With r2SCAN+rVV10, we obtain for acetic acid adsorbed on dried amorphous SiO2, with strained, exposed Si and 1.4 free OH per nm² (associative (non-dissociative) adsorption at 0.69 nm⁻²) (remark: one small patch, and a learned potential made the glass; the surface is metastable, as it has a lower form; at best metastable, as a reacted form is lower in r2SCAN+rVV10) an adsorption-induced deformation energy of the surface of 1.25 eV, a deformation energy of the adsorbate of 0.45 eV, an interaction term of the adsorption energy, with adsorbate and surface in their deformed geometries of -3.23 eV and an Ec^nl contribution to E_ads of -0.22 eV.
With r2SCAN+rVV10, we obtain for N2 on an unpassivated Si(100) wafer surface, p(2×2) with buckled dimers (associative (non-dissociative) adsorption at 0.85 nm⁻²) an adsorption-induced deformation energy of the surface of 0.10 eV, a deformation energy of the adsorbate of 0.01 eV, an interaction term of the adsorption energy, with adsorbate and surface in their deformed geometries of -0.33 eV, an Ec^nl contribution to E_ads of -0.11 eV, a ΔZPE of adsorption of 0.05 eV and a top harmonic vibrational wavenumber of the adsorbate of 2229 cm^-1.
Calculations on AsEt3 adsorbed on hydroxylated α-Al2O3(0001), with 15.3 bridging OH per nm² (associative (non-dissociative) adsorption at 0.73 nm⁻²) with r2SCAN+rVV10 yield an adsorption-induced deformation energy of the surface of 0.03 eV, a deformation energy of the adsorbate of 0.02 eV, an interaction term of the adsorption energy, with adsorbate and surface in their deformed geometries of -0.77 eV and an Ec^nl contribution to E_ads of -0.41 eV.